Computed values

r2SCAN+rVV10//rev-vdW-DF2 run on the reaction SiH4* → SiH3* + H* on Ru(10-15) precovered with 1.8 acac per nm², 1.69 nm² cell, acac: acetylacetonate (remark: not checked against measurements; an adsorbed state may be short-lived; it may split as it lands) finished: reaction energy for separately adsorbed reactants and products = -0.29 eV
rev-vdW-DF2 on r2SCAN+rVV10 geometries run on vitreous TiSi₂O₆, reaction Si-O + NH3 → Si-NH2 + H-O of one molecule with one Si-O bond, at one 1.61 Å bond picked as typical, with the attacked Si bonded to 4 O, and the leaving O to 2 Si at an angle of 134° to the bond (remark: the same calculation in r2SCAN+rVV10 missed its lab check on reaction energies; a learned potential made the glass; other bonds change too; the search is unsure in glasses with a metal; the attacked bond doesn't fully break; counted from a lower form of the glass) finished: energy of the product minus that of the free molecule plus the empty glass = 0.86 eV
RPBE//rev-vdW-DF2 run on surface reaction CHCHCHCC_ads → CCHCHCC_ads + H_ads on single-crystal Ir(100) (remark: not checked against measurements) finished: reaction energy for separately adsorbed reactants and products = 0.27 eV
optB88-vdW//rev-vdW-DF2 run on reaction Ni(Me-amd)* → Ni(CH3NC(CH3)NCH2)* + H* on Al-terminated NiAl(100), Me-amd: N,N'-dimethylacetamidinate (remark: this method puts whole depositions too far uphill) finished: reaction energy for separately adsorbed reactants and products = -0.19 eV
r2SCAN+rVV10//rev-vdW-DF2 run on elementary step CH₃CH₂I* → CH₃CHI* + H* on EtCp-covered Rh(111) (1.9 EtCp nm⁻²), 1.57 nm² cell (remark: not checked against measurements; the slab's lower magnetic state isn't used) finished: reaction energy for separately adsorbed reactants and products = 0.22 eV
r2SCAN+rVV10//rev-vdW-DF2 run on reaction Ru(dmbd)(CO)2* → Ru(dmbd)(CO)* + CO* on Al/Ru-terminated RuAl(110), dmbd: 2,3-dimethylbutadiene (remark: this method puts whole depositions too far uphill; the slab's lower magnetic state isn't used) finished: reaction energy for separately adsorbed reactants and products = -0.29 eV
optB88-vdW//rev-vdW-DF2 run on SiHI₂* → SiI₂* + H* on Cl-precovered, Si-terminated Mo₃Si(110) (4.4 Cl/nm²), 1.35 nm² cell (remark: not checked against measurements; the layer rearranges into a higher form than its reference, and a lower one may exist) finished: reaction energy for separately adsorbed reactants and products = 0.27 eV
rev-vdW-DF2//r2SCAN+rVV10 run on hydroxylated hexagonal La₂O₃(0001) (10.0 OH nm⁻²), reaction O-TaCl4* + H2O → O-TaCl3(OH)* + HCl (co-reactant's ligand exchange; following O-H* + TaCl5 → O-TaCl4* + HCl; the grafted Ta is bonded to two O of the surface; one surface proton has also moved), 1.20 nm² cell (remark: not checked against measurements) finished: net reaction energy including product desorption, from separated reactants to separated products = 0.25 eV, reaction energy at the most stable site found, from separated reactants to separated products = 0.15 eV, energy change from separated reactants to products still adsorbed on the surface = -0.16 eV, E_des of the gaseous product = 0.41 eV
optB88-vdW//rev-vdW-DF2 run on reaction CuI* → Cu* + I* on Al/Cu-terminated η2-CuAl(001) (axes b < c < a) (remark: this method puts whole depositions too far uphill) finished: reaction energy for separately adsorbed reactants and products = 0.23 eV
optB88-vdW//rev-vdW-DF2 run on SiH₂Cl₂(ads) → SiHCl₂(ads) + H(ads) on tetragonal WSi₂(112) (Si termination, Si precoverage 14.5 nm⁻²), 1.24 nm² cell (remark: not checked against measurements; the surface itself rearranges; the layer rearranges into a lower form than its reference; an adsorbed state may be short-lived; the search may have missed a lower arrangement of the layer) finished: reaction energy for separately adsorbed reactants and products = -1.33 eV
r2SCAN+rVV10//rev-vdW-DF2 run on C2* decomposition to 2 C* over Ni₂Al₃(10-11) with Al termination (remark: not checked against measurements) finished: reaction energy for separately adsorbed reactants and products = -1.71 eV
HSE06-D3(BJ)//r2SCAN+rVV10 with a ωB97M-V cluster correction run on (000-1)-oriented 4H-SiC in which every outermost carbon atom carries one fluorine atom, etch step (*Si)3CF + HF(g) → (*Si)2CHF + *SiF (HF breaking the C-Si back bond), 0.98 nm² cell (remark: not checked against measurements; on the hexagonally stacked one of this polytype's two terraces; other bonds change too) finished: energy change on forming the product from the separated reactants = 2.60 eV